Task: estimate the HSE06 hybrid DFT result for AcTl<sub>2</sub>Na<sub>3</sub>O<sub>6</sub> [C2/m, #12].
Answer: calculated direct band gap 2.13 eV, calculated band gap including spin-orbit coupling 1.68 eV and calculated min. direct gap (incl. SOC) 2.10 eV

Task: estimate the r2SCAN+rVV10 result for USrLi<sub>2</sub>Te<sub>4</sub> [P2/m, #10].
Answer: calculated direct band gap 0.61 eV and calculated band gap including spin-orbit coupling 0.42 eV

Q: What does HSE06 hybrid DFT give for C20H18Br2O4 [P-1]?
A: The calculated direct band gap is 3.79 eV and the calculated band gap including spin-orbit coupling is 3.65 eV.

Task: estimate the HSE06 hybrid DFT result for Rb<sub>2</sub>MgSe<sub>2</sub>O<sub>6</sub> [R-3m, #166].
Answer: calculated direct band gap 6.15 eV and calculated band gap including spin-orbit coupling 6.10 eV